Computed values

With PBEsol ΔSCF on r2SCAN+rVV10 geometries, we obtain for a surface Cu atom (bonded to 9 Cu, and to Cl and Ge of the adsorbate; 0.1 Å above the adsorbate-free surface's top heavy atom; one of 2 alike) beside intact adsorbed GeCl2 on pristine Cu(111) (coverage = 1.14/nm2) (remark: its lab check passed, but had no case like this; at best metastable, as a reacted form is lower) a Cu 2p3/2 binding energy (referenced to the Fermi level, calibrated to one measured line) of 932.73 eV and a Cu 2p3/2 core-level shift with respect to the substrate line of -0.08 eV.